* a-SiO2 with an OH site density of 4.1 sites/nm², reaction O-H* + MoCp2H2 → O-MoH(C5H5)2* + H2 (MoCp2H2 = bis(cyclopentadienyl)dihydridomolybdenum) at a full inhibitor layer of bis(dimethylamino)dimethylsilane (bound by SiMe2(NMe2)2 + H* → SiC4H12N* + C2H7N; 2.1 per nm²), less one molecule per cell,, 1.45 nm² supercell, gas pressure 10 Pa: transition-state theory on ωB97M-V//r²SCAN+rVV10 (remark: not checked against measurements; a spectator ligand has slipped on or left its metal; includes a rearrangement of the surface; one patch of a glass that a learned potential made; the reference layer relaxed to a lower form; the slab has a lower form; with estimated vibrations) log10(r_net / s⁻¹) per site at 150 °C, competing reactions neglected -23.5, log10(r_net / s⁻¹) per site at 250 °C, competing reactions neglected -19.1, log10(r_net / s⁻¹) per site at 350 °C, competing reactions neglected -16.1
* clean (0001) surface of ruthenium, reaction Hf(NEtMe)4 → C12H31HfN4* + H* (by C-H scission; Hf(NEtMe)4 = tetrakis(ethylmethylamido)hafnium) at a full inhibitor layer of bis(dimethylamino)dimethylsilane (bound by SiMe2(NMe2)2 → SiC6H17N2* + ½ H2; 1.9 per nm²), less one molecule per cell,, 1.57 nm² supercell, gas pressure 10 Pa: transition-state theory on rev-vdW-DF2//r²SCAN+rVV10 (remark: not checked against measurements; assumes that the H is carried off; with estimated vibrations) log10(r_net / s⁻¹) per site at 150 °C, competing reactions neglected -1.3, log10(r_net / s⁻¹) per site at 250 °C, competing reactions neglected -2.4, log10(r_net / s⁻¹) per site at 350 °C, competing reactions neglected -3.1
* a-HfO2 with an OH site density of 6.7 sites/nm², reaction [C4H10O3P]H* + Hf(MeCp)2Me(OMe) → [C4H10O3P]Hf(MeCp)2(OMe)* + CH4 (Hf(MeCp)2Me(OMe) = methoxo(methyl)bis(methylcyclopentadienyl)hafnium) at a full inhibitor layer of butylphosphonic acid (bound by BuPO3H2 + OH* → PC4H10O3* + H2O; 3.3 per nm²), 1.19 nm² supercell, gas pressure 10 Pa: transition-state theory on r²SCAN+rVV10 (remark: not checked against measurements; one patch of a glass that a learned potential made; other bonds change too; with estimated vibrations) log10(r_net / s⁻¹) per site at 150 °C, competing reactions neglected -3.9, log10(r_net / s⁻¹) per site at 250 °C, competing reactions neglected -3.6, log10(r_net / s⁻¹) per site at 350 °C, competing reactions neglected -3.5
* amorphous Si3N4 with 4.3 NH2 and 4.3 NH per nm², reaction N-H* + HfI4 → N-HfI3* + HI at a full inhibitor layer of acetic acid (bound by AcOH + NH2* → C2H3O2* + NH3; 4.3 per nm²), 1.16 nm² cell, gas at 10 Pa: transition-state theory on HSE06-D3(BJ)//r²SCAN+rVV10 (remark: not checked against measurements; its edge-sharing tetrahedra may be unusually reactive; one patch of a glass that a learned potential made; the slab has a lower form; with estimated vibrations) log10(r_net / s⁻¹) per site at 150 °C, competing reactions neglected -6.8, log10(r_net / s⁻¹) per site at 250 °C, competing reactions neglected -3.1, log10(r_net / s⁻¹) per site at 350 °C, competing reactions neglected -2.5
* a-Al2O3 with an OH site density of 7.2 sites/nm², reaction O-H* + PH3 → O-PH2* + H2, 1.11 nm² supercell, gas pressure 10 Pa: transition-state theory on HSE06-D3(BJ)//r²SCAN+rVV10 (remark: r2SCAN+rVV10 missed its lab check on sticking probabilities; includes a surface proton's move; one patch of a glass that a learned potential made; other bonds change too; the slab has a lower form) log10(r_net / s⁻¹) per site at 150 °C, competing reactions neglected -21.4, log10(r_net / s⁻¹) per site at 250 °C, competing reactions neglected -17.2, log10(r_net / s⁻¹) per site at 350 °C, competing reactions neglected -14.3, log10(r_net / s⁻¹) per site at 450 °C, competing reactions neglected -12.2
* clean (110) surface of tungsten, reaction Hf(NEtMe)4 → C12H31HfN4* + H* (by C-H scission; Hf(NEtMe)4 = tetrakis(ethylmethylamido)hafnium) at a full inhibitor layer of (dimethylamino)trimethylsilane (bound by SiMe3(NMe2) → SiC5H14N* + ½ H2; 2.0 per nm²), less one molecule per cell,, 1.48 nm² supercell, gas pressure 10 Pa: transition-state theory on r²SCAN+rVV10 (remark: not checked against measurements; with estimated vibrations) log10(r_net / s⁻¹) per site at 150 °C, competing reactions neglected 4.1, log10(r_net / s⁻¹) per site at 250 °C, competing reactions neglected 4.1, log10(r_net / s⁻¹) per site at 350 °C, competing reactions neglected 4.0
* pristine TiN(100), reaction [C5H4N]* + RuCp2 → C5H5* + [C5H4N]Ru(C5H5)* (RuCp2 = bis(cyclopentadienyl)ruthenium) at a full inhibitor layer of pyridine (bound by pyridine → C5H4N* + ½ H2; 4.5 per nm²), less one molecule per cell,, 1.78 nm² supercell, gas pressure 10 Pa: transition-state theory on r²SCAN+rVV10 (remark: not checked against measurements; a structure isn't fully relaxed; from a constrained structure, not a true saddle; the final products' energy is unknown; with estimated vibrations) log10(r_net / s⁻¹) per site at 150 °C, competing reactions neglected -71.8, log10(r_net / s⁻¹) per site at 250 °C, competing reactions neglected -58.0, log10(r_net / s⁻¹) per site at 350 °C, competing reactions neglected -48.6
* clean (110) surface of molybdenum, reaction Mo(NtBu)2(NMe2)2 → Mo(NtBu)(NMe2)2* + NtBu* (Mo(NtBu)2(NMe2)2 = bis(tert-butylimido)bis(dimethylamido)molybdenum) at a full inhibitor layer of trimethoxy(propyl)silane (bound by Si(nPr)(OMe)3 → SiC5H13O2* + CH2O* + ½ H2; 2.0 per nm²), less one molecule per cell,, 1.54 nm² supercell, gas pressure 10 Pa: transition-state theory on optB88-vdW//r²SCAN+rVV10 (remark: not checked against measurements; a structure isn't fully relaxed; from a constrained structure, not a true saddle; the final products' energy is unknown; the inhibitors move aside, over an unknown barrier; the top may be a constrained point on the way into the layer; with estimated vibrations) log10(r_net / s⁻¹) per site at 150 °C, competing reactions neglected -43.4, log10(r_net / s⁻¹) per site at 250 °C, competing reactions neglected -35.8, log10(r_net / s⁻¹) per site at 350 °C, competing reactions neglected -31.0
* hydroxylated monoclinic ZrO2(-111) with 4.5 bridging OH nm⁻², reaction Hf(MeCp)2Me2 → Hf(MeCp)2Me* + Me* (Hf(MeCp)2Me2 = dimethylbis(methylcyclopentadienyl)hafnium), 1.33 nm² supercell, gas pressure 10 Pa: transition-state theory on rev-vdW-DF2//r²SCAN+rVV10 (remark: this method missed its lab check on sticking probabilities; the product can fall back, so it assumes a further step that takes 1 s; with estimated vibrations) log10(r_net / s⁻¹) per site at 150 °C, competing reactions neglected -3.1, log10(r_net / s⁻¹) per site at 250 °C, competing reactions neglected -5.4, log10(r_net / s⁻¹) per site at 350 °C, competing reactions neglected -6.9, log10(r_net / s⁻¹) per site at 450 °C, competing reactions neglected -8.0
* clean (111) surface of copper, reaction Ru(dmbd)(CO)3 → Ru(dmbd)(CO)2* + CO* (Ru(dmbd)(CO)3 = tricarbonyl(2,3-dimethylbutadiene)ruthenium) at a full inhibitor layer of acetylacetone (enol) (bound by Hacac → C5H7O2* + ½ H2; 2.7 per nm²), less one molecule per cell,, 1.48 nm² supercell, gas pressure 10 Pa: transition-state theory on r²SCAN+rVV10 (remark: not checked against measurements; from a constrained structure, not a true saddle; the inhibitors move aside, over an unknown barrier; the product can fall back, so it assumes a further step that takes 1 s; with estimated vibrations) log10(r_net / s⁻¹) per site at 150 °C, competing reactions neglected -0.5, log10(r_net / s⁻¹) per site at 250 °C, competing reactions neglected -3.5, log10(r_net / s⁻¹) per site at 350 °C, competing reactions neglected -5.6
* a-Ta2O5 with an OH site density of 4.7 sites/nm², reaction [C4H12NSi]* + Ru(tmm)(CO)3 → [C4H12NSi]Ru(tmm)(CO)2* + CO (Ru(tmm)(CO)3 = tricarbonyl(trimethylenemethane)ruthenium) at a full inhibitor layer of bis(dimethylamino)dimethylsilane (bound by SiMe2(NMe2)2 + H* → SiC4H12N* + C2H7N; 3.1 per nm²), less one molecule per cell,, 1.27 nm² supercell, gas pressure 10 Pa: transition-state theory on r²SCAN+rVV10 (remark: not checked against measurements; an unconfirmed saddle; one patch of a glass that a learned potential made; the slab has a lower form; with estimated vibrations) log10(r_net / s⁻¹) per site at 150 °C, competing reactions neglected -17.9, log10(r_net / s⁻¹) per site at 250 °C, competing reactions neglected -14.6, log10(r_net / s⁻¹) per site at 350 °C, competing reactions neglected -12.3
* Cl-passivated Si(100)-2×1 with each dimer atom bonded to one Cl, reaction Ge2H6 → GeH2(GeH3)* + H* (opening one of the surface's Si-Si bonds), 1.18 nm² supercell, gas pressure 10 Pa: transition-state theory on rev-vdW-DF2//r²SCAN+rVV10 (remark: this method missed its lab check on sticking probabilities; a lower path may exist; the product can fall back, so it assumes a further step that takes 1 s; with estimated vibrations) log10(r_net / s⁻¹) per site at 150 °C, competing reactions neglected -22.0, log10(r_net / s⁻¹) per site at 250 °C, competing reactions neglected -18.5, log10(r_net / s⁻¹) per site at 350 °C, competing reactions neglected -17.5, log10(r_net / s⁻¹) per site at 450 °C, competing reactions neglected -16.9